Calculated properties

Task: estimate the RPBE result for Ti substituting for Si at the coincidence interface of tetragonal WSi2(110) with Ti-terminated TiN(111) (one solute per 0.71 nm² of interface, lattice-matched at 4:9 surface cells with a 0.2° twist, mismatch strain of 1.2% and 0.4% taken up by TiN) (remark: not checked against measurements; an idealized interface, with no sites tried inside the TiN).
Answer: impurity segregation energy at the most favourable site with respect to a substitutional lattice site in bulk WSi2 (negative = exothermic) -0.67 eV

Task: estimate the r²SCAN result for S_Si at the (211) twin boundary in C11b WSi2 (on the most open Si site of the GB, 1 solute/0.85 nm²) (remark: not checked against measurements).
Answer: ΔE_seg from a substitutional site in bulk WSi2 (negative = attractive) -1.06 eV

Task: estimate the PBEsol result for B on the Si site at the tetragonal WSi2(110)/Si-terminated 3C-SiC(111) coincidence interface (one solute per 0.71 nm² of interface, lattice-matched at 4:9 surface cells with a 0.2° twist, mismatch strain of -1.7% and -2.5% taken up by SiC) (remark: not checked against measurements; an idealized interface, with no sites tried inside the SiC).
Answer: impurity segregation energy at the most favourable site with respect to a substitutional lattice site in bulk WSi2 (negative = exothermic) 0.30 eV